formula; space group; functional; remark; result
Ti₄VN₅; C2/m; r2SCAN; -; "logarithmic derivative of the magnetic moment with respect to volume 1.93; hydrostatic bulk modulus 285 GPa"
AlSn₄Sb₅; R3m; r2SCAN+rVV10; -; "occupied Sb 5s band center relative to the valence band maximum -9.47 eV; electron occupation of the 5p subshell per antimony atom 3.4; occupied Sb 5p band center relative to the valence band maximum -2.85 eV"
YScW₂C₃; Cm; r2SCAN; -; worst-axis resistivity scaling figure of merit ρ_0 × λ 40.2 ×10⁻¹⁶ Ω m²
ScTlPo₂; R3̄m; r2SCAN+rVV10; -; "spectral reflectance R(λ) at 450 nm 46 %; spectral reflectance R(λ) at 550 nm 44 %; spectral reflectance R(λ) at 633 nm 42 %; spectral reflectance R(λ) at 650 nm 42 %"
Rh₃SnB; R3̄m; r2SCAN; -; E_f -0.4 eV per atom
Ti₂VGaC; P4/mmm; r2SCAN; -; "Ti 3d PDOS at E_F (states/eV/Ti atom) 0.47; V 3d PDOS at E_F (states/eV/V atom) 0.26; Ga 4s PDOS at E_F (states/eV/Ga atom) 0.002; Ga 4p PDOS at E_F (states/eV/Ga atom) 0.037; C 2p PDOS at E_F (states/eV/C atom) 0.015"
LaRhCuGaSn; P4/nmm; r2SCAN; -; electronic DOS at the Fermi energy 0.45 per eV per atom
HfTi₅C₅; C2/m; r2SCAN; metallic, and in good metals electrons carry most of the heat; "electronic thermal conductivity from the Wiedemann–Franz law at room temperature 23 W m-1 K-1; K/G 1.35; v_l 8.38 km/s; v_t 5.12 km/s; Debye velocity 5.65 km/s; Debye characteristic temperature 744 K; amorphous limit of the lattice thermal conductivity 2.0 W m-1 K-1"
VIrAl₂; P4/mmm; r2SCAN; -; "avg. Bader charge (V) 0.12 e; avg. Bader charge (Ir) -2.81 e; avg. Bader charge (Al) 1.35 e"
RbLi₂AsSe₄; I4̄2m; r2SCAN with spin–orbit coupling; -; "valence-band Δ_SO 0.21 eV; SOC-induced valence-band spin splitting 27 meV; linear spin-splitting coefficient for holes 0.28 eV Å; spin-splitting energy ΔE (CB) 0.00 meV"
Ba₃Fe₂O₆; I4/mmm; r2SCAN+U; -; magnetic moment 0.0 μ_B/atom
BaNiAuGa₂; P4/nmm; r2SCAN; -; "abs. cross section per particle volume (small sphere in water, 400–700 nm) 24 μm²/μm³; abs. cross section per particle volume (small sphere in water, 700–1350 nm) 5.0 μm²/μm³"